Simulation summary

Task: estimate the DFT-HSE06 result for CaEuAuAs in F-43m.
Answer: computed smallest valence-to-conduction band separation at the same k-point 0.57 eV

Task: estimate the DFT-HSE06 result for C7H19CoN12 in P-1.
Answer: computed smallest valence-to-conduction band separation at the same k-point 3.60 eV and computed SOC-corrected band gap 3.57 eV

Q: What does DFT-HSE06 give for CoHPO3·H2O in Pca21?
A: The computed smallest valence-to-conduction band separation at the same k-point is 4.65 eV.

Q: What does DFT-HSE06 give for B1 Fe1 O4 Zn1 in Pmc2_1, no. 26?
A: The computed smallest valence-to-conduction band separation at the same k-point is 3.16 eV.

Q: What does DFT-HSE06 give for O24 P6 Sb1 V3 in P1, no. 1?
A: The computed smallest valence-to-conduction band separation at the same k-point is 1.85 eV and the computed SOC-corrected band gap is 1.83 eV.

Task: estimate the DFT-HSE06 result for La2 Mo1 O5 in P4/m, no. 83.
Answer: computed smallest valence-to-conduction band separation at the same k-point 1.37 eV

Q: What does DFT-HSE06 give for Ca2NAt in P63/mmc?
A: The computed smallest valence-to-conduction band separation at the same k-point is 2.54 eV, the computed SOC-corrected band gap is 1.52 eV and the computed Eg^dir (with SOC) is 1.52 eV.

Q: What does DFT-HSE06 give for O4 Pb1 Sn1 in Cmmm, no. 65?
A: The computed smallest valence-to-conduction band separation at the same k-point is 1.24 eV, the computed SOC-corrected band gap is 1.21 eV and the computed Eg^dir (with SOC) is 1.27 eV.

Task: estimate the GW (G0W0@r2SCAN) result for chalcopyrite MgSnAs2.
Answer: computed smallest valence-to-conduction band separation at the same k-point 1.49 eV, Z(VBM) 0.76, renormalisation factor Z at the conduction-band minimum 0.78, computed SOC-corrected band gap 1.42 eV and computed Eg^dir (with SOC) 1.42 eV

Q: What does DFT-HSE06 give for Mo1 S2 Se4 V2 in P3m1, no. 156?
A: The computed smallest valence-to-conduction band separation at the same k-point is 1.16 eV.

Q: What does DFT-HSE06 give for Ce1 K1 Se4 Si1 in P2_1, no. 4?
A: The computed smallest valence-to-conduction band separation at the same k-point is 3.08 eV.

Q: What does DFT-HSE06 give for Ag1 As1 O6 Sb1 in C2/c, no. 15?
A: The computed smallest valence-to-conduction band separation at the same k-point is 2.05 eV and the computed SOC-corrected band gap is 1.94 eV.

Task: estimate the DFT-HSE06 result for Cl9 Cs3 Cu2 Hg1 in P-3m1, no. 164.
Answer: computed smallest valence-to-conduction band separation at the same k-point 0.49 eV

Q: What does DFT-HSE06 give for Cu1 Mg2 O8 V2 in P2_1/c, no. 14?
A: The computed smallest valence-to-conduction band separation at the same k-point is 3.78 eV.

Q: What does DFT-HSE06 give for ordered Mg0.25Hg0.25Zn0.5Se in I-42m, no. 121?
A: The computed smallest valence-to-conduction band separation at the same k-point is 1.98 eV, the computed SOC-corrected band gap is 1.85 eV and the computed Eg^dir (with SOC) is 1.85 eV.

Task: estimate the DFT-HSE06 result for ordered CeOI0.75Cl0.25 in P4mm, no. 99.
Answer: computed smallest valence-to-conduction band separation at the same k-point 2.88 eV